Formula	Case	Functional	Remark	Φ_(surface+adsorbate) [eV]
0.5 ML O(3-fold hollow)/Mo(110)-(2×1)	reacted Mo(CO)6 (split into C5MoO5 (on Mo and O) and CO (on Mo)), 0.89 nm⁻² coverage	r²SCAN on r²SCAN+rVV10 geometries	other products may be lower	5.19
Ru(0001) with 1 ML of H in fcc sites	reacted CF3 (turned into CHF3 (with H from the slab, with no bond to the surface)), 0.99 nm⁻² coverage	r²SCAN on r²SCAN+rVV10 geometries	other products may be lower	5.28